{"formula": "Ga dangling bond back-bonded to three N atoms near the interface of SiO2 on the polar faces of GaN", "case": "0.7 Å into the GaN from interface 1, the Ga face, (0001), of GaN against SiO2, total charge 0, reaction: among the atoms of Ga-H + HCl, a step that breaks Ga-H and O-H and forms Ga-Cl and H-H", "xc": "r2SCAN+rVV10", "remark": "one path at one site in one model; not checked against measurements", "energy of the initial state relative to the neutral passivated site alone and HCl in the gas [eV]": -0.75, "energy of the final state relative to the neutral passivated site alone and HCl in the gas [eV]": -0.89}
{"formula": "threefold-coordinated Si atom bonded to two O and one Si near the interface of SiO2 on Si0.75Ge0.25(110) strained to the in-plane lattice constant of Si", "case": "1.4 Å into the amorphous SiO2 from interface 1, total charge 0, reaction: Si-H + HCl → Si-Cl + H2", "xc": "RPBE", "remark": "one path at one site in one model; not checked against measurements", "energy of the initial state relative to the neutral passivated site alone and HCl in the gas [eV]": 1.12, "energy of the transition state relative to the neutral passivated site alone and HCl in the gas [eV]": 2.39, "reaction energy from separated reactants to separated products [eV]": 0.12}